Simulation summary

transition-state theory on rev-vdW-DF2//r2SCAN+rVV10 (no better than guessing on published processes) run on clean (111) surface of platinum in comparison with amorphous SiO2 bearing 4.1 OH per square nanometer, initial uptake of bis(cyclopentadienyl)ruthenium with no inhibitor, precursor partial pressure 10 Pa (remark: this method missed its lab check on sticking probabilities; first steps on ideal surfaces, not a film's selectivity; one patch of a glass that a learned potential made; the slab has a lower form; this approach missed its lab check on selectivity; uptake on Pt(111) may be too high) finished: log10 of the uptake rate on Pt(111) over that on SiO2 (150 °C) = 18.1, log10 of the uptake rate on Pt(111) over that on SiO2 (250 °C) = 14.6, log10 of the uptake rate on Pt(111) over that on SiO2 (350 °C) = 12.2
HSE06 run on H_i near the SiO2/GaN interfaces (polar faces of GaN), z = 2.2 Å into the GaN from interface 2, GaN N face (000-1) against SiO2, coordination 1 N (q = +1) and 3 Ga (q = -1) (remark: one site in one model; one charge is only metastable; this method missed its lab check; includes rebonding) finished: vertical level above valence band of GaN (charge 0 to +1) = -0.08 eV, relaxation energy after the vertical transition (charge 0 to +1) = 4.50 eV, mass-weighted displacement ΔQ between the charge states (+1/0) = 8.5 amu^½ Å
r2SCAN+rVV10 run on W(110) (clean surface), reaction Hf(OiPr)4 → Hf(OiPr)3* + OiPr* (Hf(OiPr)4 = tetraisopropoxohafnium), supercell area of 1.48 nm² (remark: this method missed its lab check on barriers; a lower path may exist) finished: activation barrier (from the adsorbed state) = 0.53 eV, transition-state energy (relative to the separated reactants) = -3.48 eV
ωB97M(2)//PBE0-D3(BJ) run on gas-phase reaction Al(C2H5)2Cl → Al(C2H5)(CH2)Cl + CH3 (remark: not checked against measurements) finished: reaction enthalpy at 298 K = 350.7 kJ/mol
r²SCAN run on a-GaZnO (Ga:Zn = 2:1), O atom (neighbours Ga at 1.84 Å (which has 4 O), Zn at 1.96 Å (4 O), Zn at 2.05 Å (4 O); 5.2 Å from the defect) at an O vacancy (charge +1; the missing O was bonded to 3 Ga; nearest metals Ga at 1.5 Å, Ga at 2.2 Å, Ga at 2.6 Å, Zn at 3.3 Å and Ga at 3.3 Å) (remark: not checked against measurements; a learned potential made the glass; this form is never the stable one in HSE06) finished: isotropic ¹⁷O hyperfine coupling = -67.9 MHz, principal ¹⁷O hyperfine value (smallest in size) = -56.8 MHz, principal ¹⁷O hyperfine value (middle in size) = -56.9 MHz, principal ¹⁷O hyperfine value (largest in size) = -90.0 MHz
r2SCAN+rVV10 run on vacuum-separated HfO2 (011) slab containing 8 cation planes and constructed from the non-centrosymmetric orthorhombic structure (space group Pca2_1), polar c axis, -1.5% in-plane biaxial strain, unpassivated, face labels refer to the polarization before relaxation (remark: not checked against measurements; the film left that phase as it relaxed, and what it became depends on the search) finished: effective coordination number in cation layer 7 (counted from the polarization's positive face) = 6.6, effective coordination number in cation layer 8 (counted from the polarization's positive face) = 5.7
scalar-relativistic MP2 run on an isolated pair of neutral Ga and Br atoms, lowest electronic state found, head-on collision, by centre-of-mass energy (remark: not checked against measurements) finished: distance of closest approach (at 1000 eV) = 0.596 Å, distance of closest approach (at 3000 eV) = 0.4143 Å
r2SCAN with semicore states run on amorphous indium gallium zinc oxide with an atomic ratio of In:Ga:Zn = 3:2:1, O atom (bonded to 3 In at 2.06 to 2.11 Å), pristine, quenched model 2 (remark: such values missed their lab check; a learned potential made the glass) finished: quadrupole coupling C_Q of ¹⁷O = 5.02 MHz
r²SCAN run on a-InGaO (In:Ga = 3:1), In atom (bonded to 5 O; 3.90 Å from the defect) at an O vacancy (charge +2; the missing O was bonded to 3 In; nearest metals In at 2.2 Å, In at 2.3 Å, In at 2.3 Å, In at 3.6 Å and In at 3.6 Å) (remark: such values missed their lab check, which had only other elements; a learned potential made the glass; the sign means little, as η is near 1) finished: quadrupole coupling C_Q of ¹¹⁵In = -165 MHz, field-gradient asymmetry η = 0.94
r2SCAN+rVV10 run on restructured hexagonal La2O3(0001) surface, hydroxylated with OH groups, onto which 6.7 HF per nm² have been adsorbed, reaction HF(g) → HF(surface, split or whole), cell area 1.20 nm² (remark: not checked against measurements; a rebuilt layer, which a real surface needn't reach) finished: mean reaction energy (from zero up to this coverage) = -2.02 eV, mean reaction energy (from 5.0 per nm² up to this coverage) = -1.64 eV
DD-PBE0 on HSE06 geometries run on alpha-Al2O3 (R-3c), N on O's site next to a vacancy of Al, charge -1, spin 1/2, about C1 symmetry, nucleus: Al with 5 O at 1.76 to 2.10 Å and 1 N at 2.01 Å, 2.01 Å from the atom with the most spin finished: quadrupole coupling eQVzz/h of ²⁷Al = 5.88 MHz, net spin on the atom (in its Voronoi cell) = -0.005 electrons
r²SCAN run on Ta-site Zn in amorphous Ta36Si14N50, avg. over sites (remark: a learned potential made the glass) finished: Bader charge of Zn = 0.78 e, Bader volume of Zn = 10.6 Å³, magnetic moment of Zn = 0.0 μB, distance from Zn to its nearest atom = 2.13 Å
B3LYP-D4/C-PCM run on the first intermediate in the aqueous cleavage of the In-P bond of In(OH)2(H2O)-PH2 (a cluster model of InP) by acetic acid, 3 further explicit waters, etchant at 1 mol/L, a path on which the metal first binds the new group; at this point: with the bond whole and a new group other than water on the metal finished: In-P distance (bond to the leaving group) = 2.499 Å
RPBE//rev-vdW-DF2 run on CCCHCHCHO* on Cu(111) (remark: the same calculation in rev-vdW-DF2 missed its lab check) finished: formation energy (against CH4(g), H2O(g) and H2(g)) = 9.47 eV
r2SCAN+rVV10 run on organosilicate glass (SiCOH) with one methyl group to three Si (modelled as Si30C10O55H30), one Ne atom, at one cell's bottleneck, in a ring of 13 Si and 13 O atoms, centred 1.55 Å from the nearest atom of the undisturbed glass, closest contact Ne to H 2.25 Å (remark: the glass is a bond-switching model) finished: length of the hop over the barrier = 5.1 Å, largest net move of an atom of the glass in the hop over the barrier = 0.2 Å, barrier of that single hop from its shallower side (at coarser settings) = 0.22 eV, barrier of that single hop from its deeper side (at coarser settings) = 0.29 eV
r2SCAN+rVV10 run on otherwise H-covered Si(001)-2×1 under −1.5% in-plane strain, reaction Cl* + H* → HCl(g) (recombinative desorption; both atoms leave one Si atom) with both atoms from the first of two neighbouring top atoms that aren't dimerised (SiH-Cl and SiH-H), surface supercell of 2.29 nm² finished: H-Cl distance at the transition state (a bond that the reaction forms) = 1.47 Å, Si-H distance at the transition state (a bond that the reaction breaks) = 1.76 Å, Si-Cl distance at the transition state (a bond that the reaction breaks) = 2.87 Å, lower bound on the transition state's imaginary frequency = 201 cm-1
r2SCAN on r2SCAN+rVV10 geometries run on freestanding (0001)-oriented film of wurtzite AlN (P63mc, 4 cation layers thick), 2×2 in-plane supercell, A = 33 Å², 3 OH⁻ added to the positive termination and an equal number of H⁺ to the negative one (remark: not checked against measurements) finished: surface energy (mean of both faces, relative to the crystal and free H2O at 0 K) = -0.18 J/m2, energy relative to the bulk wurtzite (P63mc) phase and free H2O at 0 K = -45.9 meV per cation
binary-encounter-Bethe (BEB) theory on Hartree-Fock orbitals with an ωB97M-V threshold run on gaseous Si(nBu)Cl2, name: butyldichlorosilicon (remark: not checked against measurements) finished: total electron-impact ionization cross section at 70 eV = 19.4 Å², total electron-impact ionization cross section at 100 eV = 18.7 Å², total electron-impact ionization cross section at 200 eV = 14.6 Å², total electron-impact ionization cross section at 500 eV = 8.40 Å², total electron-impact ionization cross section at 1000 eV = 5.05 Å²
r2SCAN+rVV10//rev-vdW-DF2 run on reaction of surface-bound MoNF3 with one hydrogen adatom that leaves MoNF2 and HF adsorbed on the Mo/N-terminated (001) face of beta-phase Mo2N (remark: this method puts whole depositions too far uphill) finished: reaction energy (each species adsorbed separately) = 2.11 eV
vdW-DF2 run on O3 on TiN(111) terminated by a complete O layer in the following N positions, with H on one third of the O, adsorbed without dissociation, 1.08/nm² (remark: not checked against measurements; an idealized termination; at best metastable, as a reacted form is lower in r2SCAN+rVV10; a bond of the surface opens) finished: adsorption energy (negative if bound) = -4.14 eV
ωB97M-V//ωB97X-D3(BJ) run on the gas-phase dissociative electron attachment e⁻ + GeMe(vinyl) → GeMe + C2H3⁻ (remark: not checked against measurements) finished: thermochemical threshold energy at 0 K = 2.48 eV
r2SCAN+rVV10//rev-vdW-DF2 run on SiH2Cl2 adsorbed on Si-terminated MnP-type RhSi(011) (axes b < a < c) (remark: the same calculation in rev-vdW-DF2 missed its lab check; some starts fell apart, so it may be short-lived) finished: adsorption energy (negative if bound) = -0.53 eV, formation energy (against HCl(g), SiH4(g) and H2(g)) = -2.19 eV
ωB97M-V//ωB97X-D3(BJ) run on gaseous BBrI, name: bromoiodoboron finished: change in the cation's energy on relaxing from the neutral's geometry = -1.23 eV, change in the anion's energy on relaxing from the neutral's geometry = -0.81 eV
r2SCAN+rVV10 run on Mg and Si co-doped wurtzite Al0.75Sc0.25N (4.17% and 4.17% of cation sites, respectively), no applied stress, one SQS realization with cell contents Al32Sc12Si2Mg2N48, uniformly poled (one domain) (remark: not checked against measurements) finished: piezoelectric constant e33 = 2.26 C/m², piezoelectric constant e31 = -0.71 C/m², piezoelectric constant e15 = -0.28 C/m², piezoelectric constant e31,f of a clamped film = -1.90 C/m²
ωB97M-V/C-PCM//B3LYP-D4 run on the aqueous cleavage of the Si-O bond of Si(OH)3-OSiH3 (a cluster model of SiO2) by F⁻ with NH4⁺, 3 further explicit waters, etchant at 1 mol/L, its parts already together, associative path (remark: this method missed its lab check) finished: Gibbs energy of the reactant complex relative to the separated reactants (25 °C) = 6.8 kJ/mol, Gibbs energy of the first transition state relative to the separated reactants (Si-F forms, 25 °C) = 37.8 kJ/mol, Gibbs energy of the intermediate relative to the separated reactants (adduct, 25 °C) = 16.0 kJ/mol, Gibbs energy of the second transition state relative to the separated reactants (Si-O breaks, 25 °C) = 59.1 kJ/mol, Gibbs energy of the product complex relative to the separated reactants (25 °C) = 26.4 kJ/mol
r2SCAN with semicore states run on amorphous indium gallium zinc oxide with an atomic ratio of In:Ga:Zn = 1:1:4, O atom (bonded to 1 In and 3 Zn at 1.94 to 2.13 Å), pristine, quenched model 2 (remark: such values missed their lab check; a learned potential made the glass) finished: quadrupole coupling C_Q of ¹⁷O = -2.54 MHz
r²SCAN run on amorphous In-Ga-Zn oxide (In:Ga:Zn = 4:2:3), In atom (bonded to 6 O; 3.69 Å from the defect) at an O vacancy holding one H (charge -1; as H on metal; the missing O was bonded to 1 In, 1 Ga and 2 Zn; nearest metals Zn at 1.6 Å, In at 2.0 Å, In at 2.2 Å, Zn at 2.3 Å and Ga at 3.0 Å) (remark: not checked against measurements; a learned potential made the glass; it may ionize in a larger cell; metals trap two of the electrons, and in HSE06 such forms are almost never as stable as charge +1; without the cell's charged background, about 0.2 eV higher per unit of positive charge; with the core hole its sign may differ) finished: initial-state In 1s binding-energy shift (relative to its element's mean in the defect-free film) = -0.18 eV, initial-state In 1s binding-energy shift (relative to the same atom without the defect) = 0.06 eV
PBEsol (partly with r2SCAN force constants) + T-matrix and Boltzmann transport run on bixbyite diindium trioxide, Au-for-In substitution, indium site of S6 point symmetry, charge q = +2, scattering from mobile carriers omitted, [defect] = 1 × 10²⁶ m⁻³ (remark: the same calculation in r2SCAN missed its lab check on dopants that give free carriers; the defect's scattering is probably a little low) finished: mean phonon-defect scattering rate from the force-constant change alone (0.5 THz) = 0.043 ns⁻¹, mean phonon-defect scattering rate from the force-constant change alone (1 THz) = 0.58 ns⁻¹, mean phonon-defect scattering rate from the force-constant change alone (1.5 THz) = 2.4 ns⁻¹, mean phonon-defect scattering rate from the force-constant change alone (2 THz) = 7.0 ns⁻¹, mean phonon-defect scattering rate from the force-constant change alone (3 THz) = 35 ns⁻¹, mean phonon-defect scattering rate from the force-constant change alone (4 THz) = 54 ns⁻¹
transition-state theory on r2SCAN+rVV10 run on Ru(0001) (clean surface), reaction [C6H15O3Si]* + Ru(tmm)(CO)3 → [C6H15O3Si]Ru(tmm)(CO)2* + CO (Ru(tmm)(CO)3 = tricarbonyl(trimethylenemethane)ruthenium) at a full inhibitor layer of trimethoxy(propyl)silane (bound by Si(nPr)(OMe)3 → SiC6H15O3* + ½ H2; 1.9 per nm²), 1.57 nm² supercell, gas pressure 10 Pa (remark: not checked against measurements; an unconfirmed saddle; the separated products may be too high; with estimated vibrations) finished: log10 of the net rate per site in s⁻¹, ignoring competing reactions (150 °C) = -17.9, log10 of the net rate per site in s⁻¹, ignoring competing reactions (250 °C) = -14.7, log10 of the net rate per site in s⁻¹, ignoring competing reactions (350 °C) = -12.5
B3LYP-D4/C-PCM with no outer waters run on [Ta(SO4)(OH)3(H2O)2] in aqueous solution, distorted octahedral, singlet, ligand bound by 1 sulfuryl O; ligand, in any protonation state: sulfate finished: O-H bond length of the most positive H = 0.971 Å, zero-point energy = 275.9 kJ/mol, coordination number of Ta = 6
PBEsol run on 180° polarization domain wall with (110) as its wall plane in ferroelectric tetragonal PbTiO3, equibiaxial strain of +2% transverse to the polar axis (remark: not checked against measurements; the wall didn't survive in r2SCAN+rVV10; the domains themselves are metastable) finished: wall energy = 114.1 mJ/m², barrier for the whole wall to move one step = 23.1 mJ/m²
ωB97M-V//ωB97X-D3(BJ) run on the gas-phase dissociative ionization e⁻ + Y(OMe)3 → Y(OMe)2 + OCH3⁺ (rearranged) + 2 e⁻ (remark: not checked against measurements) finished: thermochemical threshold energy at 0 K = 11.92 eV